compound	symmetry	case	theory	remark	result
(11-20) trigonal AlB₃P₂As₂ surface	P3m1	5.1-Å-thick slab	DFT (r2SCAN)	-	mean distance to the nearest neighbour 2.011 Å; distance between the film's outermost nuclei 4.406 Å; shortest distance between two atoms 1.876 Å
monoclinic LaPtGeSi	P2₁/m	-	DFT (r2SCAN)	-	lattice constant a 4.355 Å; lattice constant b 4.342 Å; lattice constant c 8.883 Å
KCoCl₃	-	film, in (10-10) orientation,, film thickness ~12 Å, plane indexed on the ordered lattice, Na replacing the outermost K atoms	DFT (PBEsol)	-	mean distance to the nearest neighbour 2.512 Å; height between the outermost atoms 9.571 Å; distance from a replaced site to the nearest atom of the rest of the film 2.739 Å
half-Heusler LiZnAs	F-43m	(110) surface, 12.5 Å film	DFT (PBEsol)	-	electron affinity 3.13 eV
h-W₂N₃	-	Nb substituting for W, 1 in every 16 substituted	rVV10	-	density of states within about 0.4 eV of the Fermi level 0.405 states/eV per atom
α-quartz SiO₂	-	Re substituting for Si, 1 in every 9 substituted	DFT (PBEsol)	-	calculated gap between filled and empty levels 0.766 eV
(001) K2NiF4-type K₂CoF₄ surface	I4/mmm	6.5-Å-thick slab	MS-B86bl	-	work function 2.33 eV
(11-20) rhombohedral Cd₄HgS₄Se surface	R3m	4.2-Å-thick slab	hybrid DFT (HSE06)	-	electron affinity 3.63 eV
monoclinic HfZr₃Ta₂W₂Si₄	Pm	-	DFT (PBEsol)	-	density of states within about 0.4 eV of the Fermi level 0.300 states/eV per atom; energy of mixing from Hf2TaWSi2 and Zr2TaWSi2 in the Pmn21 structure 0.054 meV/atom
(100) tetragonal SrMg₂AuGa surface	I4mm	6.6-Å-thick slab	optB88-vdW	-	work function 3.49 eV
orthorhombic Pt₃Sn₂	Pnma	-	hybrid DFT (HSE06)	-	density of states within about 0.4 eV of the Fermi level 0.277 states/eV per atom
W2V2S5Te3	Pm	neutral W-on-V antisite (5-fold site), 24-atom cell, from the pure elements	rVV10	-	defect formation energy 0.40 eV
Mg2Zn2SnSiO8	C2/m	-	AM05	doubtful: it includes the strain energy of another functional's geometry	energy of mixing from MgZnSnO4 and MgZnSiO4 in the Imma structure 23.80 meV/atom
monoclinic In₃Ga₂Al₂Sb₇	Cm	neutral vacant Sb site (site 5 of 7), 42-atom supercell, elemental reference states	DFT (r2SCAN)	doubtful	defect formation energy 2.50 eV
PbCdSe2	P63mc	(10-10) surface, 7.3 Å film	rSCAN	-	electron affinity 3.80 eV
(100) monoclinic Sc₂NiCu₆ surface	C2/m	10.9-Å-thick slab	MACE-MPA-0 (machine-learned potential)	-	surface energy 1.38 J/m²
(110) cubic TaV₂Ru surface	F-43m	4.3-Å-thick slab	TM	doubtful	density of states within about 0.2 eV of the Fermi level 1.056 states/eV per atom
rhombohedral Mg₄Rh₂AuCu	R-3m	neutral vacant Au site, 32-atom supercell, elemental reference states	hybrid DFT (HSE06)	doubtful: it includes the strain energy of another functional's geometry	defect formation energy 1.35 eV
ScSbO4	P21/c	neutral O vacancy (next to 2 Sb and 1 Sc), 24-atom cell	hybrid DFT (HSE06)	-	mean outward shift of the defect site's first shell of neighbours -0.006 Å; largest shift of a host atom 0.353 Å
trigonal Ti₂TaMo₃	P3m1	neutral vacant Mo site (next to 3 Mo, 3 Ta and 2 Ti), 36-atom supercell, elemental reference states	hybrid DFT (HSE06)	doubtful: it includes the strain energy of another functional's geometry	defect formation energy 3.39 eV
(11-20) rhombohedral HgSnBi₂ surface	R-3m	8.8-Å-thick slab	hybrid DFT (HSE06)	doubtful: it includes the strain energy of another functional's geometry	surface energy 0.31 J/m²
(110) cubic Rb₃Bi surface	-	9.5-Å-thick slab	AM05	-	density of states within about 0.2 eV of the Fermi level 0.566 states/eV per atom
CdO	Fm-3m	Na substituting for Cd, 12.5% Na	DFT (r2SCAN)	-	lattice constant a 4.680 Å; mean distance from the doped site to its 6 nearest neighbours 2.368 Å; change in volume per atom -1.647 %
ZrCoCu4	F-43m	neutral Co vacancy, 24-atom cell	DFT (r2SCAN)	doubtful	net spin moment of the cell 3.397 μB